Computed values

- amorphous In-Ga-Zn-O (In:Ga:Zn = 2:3:1), O atom (neighbours Ga at 1.84 Å (which has 5 O), Ga at 1.84 Å (4 O)), quenched sample no. 7, free of defects, convolved with a 1 eV broadening function, energies calibrated on the observed peak of ZnO: r2SCAN with half a core hole (remark: not checked against measurements; a learned potential made the glass) O K-edge σ<sub>abs</sub> at peak 1 of 4 1.15 Mb, X-ray absorption cross-section σ at the 2nd of 4 O K-edge peaks 0.96 Mb, σ<sub>abs</sub> at the 3rd of 4 O K-edge peaks 0.73 Mb, maximum cross-section of the 4th of 4 peaks in the O K-edge absorption spectrum 0.53 Mb
- amorphous In-Ga oxide (In:Ga = 1:5), O atom (of a hydroxyl; neighbours Ga at 1.87 Å (which has 5 O), In at 2.19 Å (6 O); H at 1.040 Å; 1.04 Å from the defect) at interstitial H (charge +1; as a hydroxyl; nearest metals Ga at 2.3 Å, Ga at 2.5 Å, In at 2.5 Å, Ga at 2.6 Å and Ga at 3.0 Å), 1 eV broadening, energy scale calibrated to ZnO's measured peak: LAK with a full core hole on r2SCAN geometries (remark: not checked against measurements; a learned potential made the glass) O K-edge σ<sub>abs</sub> at peak 1 of 4 0.95 Mb, X-ray absorption cross-section σ at the 2nd of 4 O K-edge peaks 1.05 Mb, σ<sub>abs</sub> at the 3rd of 4 O K-edge peaks 1.23 Mb, maximum cross-section of the 4th of 4 peaks in the O K-edge absorption spectrum 0.51 Mb
- amorphous indium zinc oxide with an atomic In:Zn ratio of 1:5, O atom (of a hydroxyl; neighbours Zn at 1.94 Å (which has 4 O), Zn at 2.03 Å (4 O), Zn at 2.26 Å (4 O); H at 0.983 Å; 0.98 Å from the defect) at interstitial H (charge +1; as a hydroxyl; nearest metals Zn at 2.2 Å, Zn at 2.4 Å, Zn at 2.4 Å, Zn at 2.7 Å and In at 2.7 Å), spectrum broadened by 1 eV, photon energies calibrated using the experimental ZnO peak: r2SCAN with half a core hole (remark: not checked against measurements; a learned potential made the glass; includes a lasting rearrangement of the glass) O K-edge σ<sub>abs</sub> at peak 1 of 2 1.31 Mb, X-ray absorption cross-section σ at the 2nd of 2 O K-edge peaks 0.89 Mb
- amorphous In-Ga-Zn-O (In:Ga:Zn = 1:4:1), O atom (neighbours Ga at 1.85 Å (which has 4 O), Ga at 1.95 Å (5 O), In at 2.10 Å (5 O); 2.66 Å from the defect) at an O vacancy (charge 0; the missing O was bonded to 3 In and 1 Ga; nearest metals Ga at 1.6 Å, In at 1.8 Å, In at 2.6 Å, In at 2.7 Å and Ga at 3.2 Å), spectrum broadened by 1 eV, photon energies calibrated using the experimental ZnO peak: r2SCAN with half a core hole (remark: not checked against measurements; a learned potential made the glass) O K-edge σ<sub>abs</sub> at peak 1 of 3 1.08 Mb, X-ray absorption cross-section σ at the 2nd of 3 O K-edge peaks 0.86 Mb, σ<sub>abs</sub> at the 3rd of 3 O K-edge peaks 0.81 Mb